Formula & Symmetry & Functional & Film's extinction coefficient k at 532 nm & Film's refractive index n at 532 nm \\
\hline
potassium scandium molybdate & #164 & r²SCAN with the gap of HSE06, with independent particles & 0.00 & 1.91 \\
CaPbZr2O6 & P1 & r²SCAN with the gap of HSE06, with independent particles & 0.00 & 2.23 \\
indium tellurate & #150 & r²SCAN with the gap of HSE06, with independent particles & 0.00 & 1.99 \\
CaBi$_{4}$O$_{9}$ (calcium bismuth oxide) & #36 & r²SCAN with the gap of HSE06, with independent particles & 0.24 & 2.71 \\
CsGeTaS5 & P-1 & r²SCAN with the gap of HSE06, with independent particles & 0.47 & 2.72 \\
ScGa$_{3}$N$_{4}$ (scandium gallium nitride) & #8 & r²SCAN with the gap of HSE06, with independent particles & 0.00 & 2.41 \\